First-principles data

According to RPBE, V_O near the interfaces of SiO2 on polar-terminated GaN (1.1 Å into the amorphous SiO2 from interface 2, the N face, (000-1), of GaN against SiO2, total charge 0, reaction: Si-Si + HF → Si-F + H-Si) (remark: one path at one site in one model; not checked against measurements) has an energy of the initial state relative to the neutral site alone and HF in the gas of -0.12 eV and an energy of the final state relative to the neutral site alone and HF in the gas of 0.38 eV.